Computed values

r²SCAN run on Sc2Ti2Ru7As6 (space group Fmmm) (remark: the magnetic order is undecided) finished: maximum local magnetic moment = 0.16 μB, volume magnetization μ0M = 0.06 T, magnitude of the spin polarisation P at the Fermi energy = 5 %, energy change from FM to the most stable non-FM ordering = 1 meV per magnetic atom